First-principles data

## BeGaB (space group No. 216), temperature: 300
Boltzmann equation in PET-MAD, on a structure that the potential relaxed and DFT didn't results
mean LTC at room temperature (phonon Boltzmann equation, machine-learned force field): 19.51 W/(m·K)
phonon thermal conductivity in the direction of highest conductivity at room temperature from Boltzmann transport calculations with an ML potential: 19.51 W/(m·K)
min. principal κ_L (300 K, BTE, MLIP): 19.51 W/(m·K)
κ_L,max/κ_L,min at room temperature (MLIP, BTE): 1.00
orientation-averaged phonon thermal conductivity at room temperature excluding phonon-isotope scattering (BTE with MLIP force constants): 21.14 W/(m·K)
avg. phonon linewidth/frequency (300 K, BTE, ML potential): 1.34 %

## HgZnAs4 (space group No. 76), temperature: 300
Boltzmann equation in PET-MAD, on a structure that the potential relaxed and DFT didn't results
mean LTC at room temperature (phonon Boltzmann equation, machine-learned force field): 2.16 W/(m·K)
phonon thermal conductivity in the direction of highest conductivity at room temperature from Boltzmann transport calculations with an ML potential: 2.20 W/(m·K)
min. principal κ_L (300 K, BTE, MLIP): 2.15 W/(m·K)
κ_L,max/κ_L,min at room temperature (MLIP, BTE): 1.03
orientation-averaged phonon thermal conductivity at room temperature excluding phonon-isotope scattering (BTE with MLIP force constants): 2.17 W/(m·K)
avg. phonon linewidth/frequency (300 K, BTE, ML potential): 1.91 %